| Crystal | Space group | Method | Modulus of elasticity in shear [GPa] | E [GPa] |
|---|---|---|---|---|
| Ni₇Cu₂ | I4/mmm | DFT-r2SCAN | 94 | 246 |
| beta-V₄As₃ | - | DFT-r2SCAN | 80 | 193 |
| Nb₄Ru | C2/m | DFT-r2SCAN | 72 | 193 |
| MnFeGa₂ | I4/mmm | r²SCAN+rVV10 | 58 | 152 |
| Gd₄O₄Se₃ | Cm | DFT-r2SCAN | 42 | 110 |
| Sc₃GeTe₂ | Fddd | DFT-r2SCAN | 45 | 112 |
| La10Sn4O3 | I4/mmm | r²SCAN+rVV10 | 34 | 87 |
| orthorhombic ZnSiN₂ | Pna2₁ | r²SCAN+rVV10 | 126 | 318 |
| YOsSi | Pnma | DFT-r2SCAN | 62 | 164 |
| Pb₂Ga₂S₅ | Pna2₁ | DFT-r2SCAN | 15 | 39 |
| Bi₂HgO₄ | C2/m | DFT-r2SCAN | 17 | 43 |
| SnAs4O12 | Pbcn | DFT-r2SCAN | 40 | 95 |
| GeSb₂S₄ | R3m | r²SCAN+rVV10 | 23 | 56 |
| Cu₅Zn₂Ge | I4/mmm | DFT-r2SCAN | 38 | 103 |
| KNa₂BaFeTi₃Si₄O₁₈ | P1 | r²SCAN+U | 50 | 127 |
| MnFeSi₂ | P2₁ | DFT-r2SCAN | 118 | 294 |